DFT results

compound & space group & case & method & result \\
\hline
AlGaN2 & P3m1 & -3% biaxial strain in the (11-20) plane, other dimensions held & r²SCAN & mean distance to the nearest neighbour 1.865 Å; shortest distance from Ga to its first shell of neighbours 1.893 Å; longest distance from Ga to its first shell of neighbours 1.918 Å \\
HfGeO4 & P-4m2 & on the lattice of HfZrO4 & GGA-PBE & mean distance to the nearest neighbour 2.013 Å; mean distance from the Ge site to its 4 nearest neighbours 1.999 Å \\
SnHfS$_3$Se & P3m1, No. 156 & lattice fixed to that of TiSnS$_3$Se & r2SCAN+D3(BJ) & mean distance to the nearest neighbour 2.552 Å; mean distance from the Hf site to its 6 nearest neighbours 2.524 Å \\
SnPtSe4 & - & sheet, +2% biaxial strain in its plane & GGA-PBEsol & mean distance to the nearest neighbour 2.552 Å; height between the outermost atoms 2.934 Å; shortest distance from Pt to its first shell of neighbours 2.515 Å; longest distance from Pt to its first shell of neighbours 2.524 Å \\
sodium strontium tin oxide (Na$_2$SrSnO$_4$) & P$\bar{6}$m2, No. 187 & +1.6% axial strain along [0001] at fixed cross-section & GGA-PBE & mean distance to the nearest neighbour 2.198 Å; shortest distance from Sn to its first shell of neighbours 1.961 Å; longest distance from Sn to its first shell of neighbours 1.961 Å \\
ZrSeTe & - & 2D form, uniaxially strained in-plane by +2%, normal to a shortest lattice vector & GGA-PBEsol & mean distance to the nearest neighbour 2.736 Å; height between the outermost atoms 3.353 Å; shortest distance from Te to its first shell of neighbours 2.896 Å; longest distance from Te to its first shell of neighbours 2.915 Å; transverse strain in the plane -0.424 % \\
gold indium silicide (AuInSi) & I4mm, No. 107 & lattice fixed to that of CuInSi & rev-vdW-DF2 & mean distance to the nearest neighbour 2.770 Å; mean distance from the Au site to its 4 nearest neighbours 2.668 Å \\
SiO$_2$ & P6$_4$22, No. 181 & +1.5% axial strain along [1$\bar{1}$00] at fixed cross-section & GGA-PBEsol & mean distance to the nearest neighbour 1.622 Å; shortest distance from Si to its first shell of neighbours 1.621 Å; longest distance from Si to its first shell of neighbours 1.623 Å \\
FeMg$_3$Si$_2$O$_8$ & Pmc2$_1$, No. 26 & +2.25% axial strain along [010] at fixed cross-section & r²SCAN & mean distance to the nearest neighbour 1.762 Å; shortest distance from Mg to its first shell of neighbours 2.063 Å; longest distance from Mg to its first shell of neighbours 2.227 Å \\
intermetallic YScNi$_2$Ga$_{10}$ & Pmmm, No. 47 & sheared by +1.5% between the [100] and [001] axes & DFT-LDA & mean distance to the nearest neighbour 2.532 Å; shortest distance from Sc to its first shell of neighbours 2.836 Å; longest distance from Sc to its first shell of neighbours 2.887 Å \\
wurtzite GaSb & P6$_3$mc, No. 186 & -1.5% axial strain along [11$\bar{2}$0] at fixed cross-section & GGA-PBEsol & mean distance to the nearest neighbour 2.625 Å; shortest distance from Ga to its first shell of neighbours 2.625 Å; longest distance from Ga to its first shell of neighbours 2.647 Å \\
manganese chloride (MnCl$_2$) & P4$_2$/nmc, No. 137 & lattice fixed to that of ZnCl$_2$ & PBE+D3(BJ) & mean distance to the nearest neighbour 2.344 Å; mean distance from the Mn site to its 4 nearest neighbours 2.344 Å \\
MoC & P63/mmc & on the lattice of MoN & r²SCAN & mean distance to the nearest neighbour 2.178 Å; mean distance from the C site to its 6 nearest neighbours 2.178 Å \\
L12 Co$_3$Pd & - & lattice fixed to that of PdCu$_3$ & GGA-PBEsol & mean distance to the nearest neighbour 2.585 Å; mean distance from the Co site to its 12 nearest neighbours 2.585 Å \\
L12 FeNi$_3$ & - & (001) plane strained biaxially by -4.5%, remaining dimensions unchanged & GGA-PBE & mean distance to the nearest neighbour 2.391 Å; shortest distance from Fe to its first shell of neighbours 2.391 Å; longest distance from Fe to its first shell of neighbours 2.448 Å \\
HfPtSi & F-43m & on the lattice of TiPtSi & GGA-PBE & mean distance to the nearest neighbour 2.553 Å; mean distance from the Hf site to its 4 nearest neighbours 2.553 Å \\
barium calcium titanium oxide (BaCaTi$_2$O$_6$) & P4/mmm, No. 123 & lattice fixed to that of BaCaHf$_2$O$_6$ & r²SCAN & mean distance to the nearest neighbour 2.202 Å; mean distance from the Ti site to its 6 nearest neighbours 2.058 Å \\
InN & Fm-3m & on the lattice of YN & r²SCAN & mean distance to the nearest neighbour 2.448 Å; mean distance from the In site to its 6 nearest neighbours 2.448 Å \\
intermetallic Li$_3$Cr$_2$Zn$_3$ & P4mm, No. 99 & (001) plane strained biaxially by +1.5%, remaining dimensions unchanged & GGA-PBE & mean distance to the nearest neighbour 2.746 Å; shortest distance from Zn to its first shell of neighbours 2.696 Å; longest distance from Zn to its first shell of neighbours 2.871 Å \\
scandium indium nitride (Sc$_4$InN$_5$) & I4/m, No. 87 & (100) plane strained biaxially by -2.4%, remaining dimensions unchanged & GGA-PBE & mean distance to the nearest neighbour 2.183 Å; shortest distance from Sc to its first shell of neighbours 2.160 Å; longest distance from Sc to its first shell of neighbours 2.300 Å \\
hafnium zirconium sulfide (Hf$_2$Zr$_3$S$_{10}$) & - & 2D form, ε$_{biax}$ = -2.4% in plane & GGA-PBE & mean distance to the nearest neighbour 2.544 Å; height between the outermost atoms 3.000 Å; shortest distance from Zr to its first shell of neighbours 2.553 Å; longest distance from Zr to its first shell of neighbours 2.557 Å \\
GaSe & - & sheet, +0.5% uniaxial strain along a shortest lattice vector & GGA-PBE & mean distance to the nearest neighbour 2.483 Å; height between the outermost atoms 4.815 Å; shortest distance from Ga to its first shell of neighbours 2.470 Å; longest distance from Ga to its first shell of neighbours 2.500 Å; transverse strain in the plane -0.115 % \\
SrCaRu2O6 & I-42m & +2.4% biaxial strain in the (001) plane, other dimensions held & GGA-PBE & mean distance to the nearest neighbour 2.120 Å; shortest distance from Sr to its first shell of neighbours 2.600 Å; longest distance from Sr to its first shell of neighbours 2.810 Å \\
intermetallic RuCoAgAl & F$\bar{4}$3m, No. 216 & lattice fixed to that of RuRhAgAl & GGA-PBE & mean distance to the nearest neighbour 2.677 Å; mean distance from the Co site to its 8 nearest neighbours 2.677 Å \\
SbAlP$_2$ & P$\bar{4}$m2, No. 115 & lattice fixed to that of GaAlP$_2$ & GGA-PBEsol & mean distance to the nearest neighbour 2.305 Å; mean distance from the Sb site to its 4 nearest neighbours 2.498 Å \\
ScAlO3 perovskite & Pnma & +3% uniaxial strain along [001], other dimensions held & GGA-PBEsol & mean distance to the nearest neighbour 1.951 Å; shortest distance from Al to its first shell of neighbours 1.912 Å; longest distance from Al to its first shell of neighbours 1.926 Å \\
ZrHfCN & R3m, No. 160 & (0001) plane strained biaxially by -2.25%, remaining dimensions unchanged & GGA-PBEsol & mean distance to the nearest neighbour 2.248 Å; shortest distance from Zr to its first shell of neighbours 2.264 Å; longest distance from Zr to its first shell of neighbours 2.281 Å \\
Hg3AsSe4I & - & sheet, +1% biaxial strain in its plane & GGA-PBEsol & mean distance to the nearest neighbour 2.557 Å; height between the outermost atoms 3.479 Å; shortest distance from I to its first shell of neighbours 3.053 Å; longest distance from I to its first shell of neighbours 3.053 Å \\
La$_2$GeBr$_2$ & - & 2D form, ε$_{biax}$ = +2.4% in plane & r²SCAN & mean distance to the nearest neighbour 3.115 Å; height between the outermost atoms 6.779 Å; shortest distance from Br to its first shell of neighbours 3.128 Å; longest distance from Br to its first shell of neighbours 3.128 Å \\
tungsten molybdenum telluride (WMoTe$_4$) & P2$_1$/m, No. 11 & +3.6% axial strain along [100] at fixed cross-section & PBE+D3(BJ) & mean distance to the nearest neighbour 2.737 Å; shortest distance from Te to its first shell of neighbours 2.699 Å; longest distance from Te to its first shell of neighbours 2.877 Å \\
Al$_2$LaBO$_6$ & R32, No. 155 & lattice fixed to that of LaSc$_2$BO$_6$ & GGA-PBE & mean distance to the nearest neighbour 1.735 Å; mean distance from the Al site to its 3 nearest neighbours 1.845 Å \\
NiSiN$_2$ & P3m1, No. 156 & sheared by +3% between the [11$\bar{2}$0] and [0001] axes & GGA-PBEsol & mean distance to the nearest neighbour 1.777 Å; shortest distance from Si to its first shell of neighbours 1.734 Å; longest distance from Si to its first shell of neighbours 1.786 Å \\